Simulation summary

[DFT-PBE] CPb3 (#115): DOS within ~0.2 eV of EF = 0.523 states/eV per atom, Fermi-surface average of vF = 6.344 10⁵ m/s